Q: What does optB88-vdW//rev-vdW-DF2 give for the reaction Ti(CH3CH(CH3)O)2(NH3)* → Ti(CH3CH(CH3)OH)(CH3CH(CH3)O)(NH2)* on N/Ti-terminated TiN(100) (remark: this method puts whole depositions too far uphill)?
A: The reaction energy with each species adsorbed separately is 0.80 eV.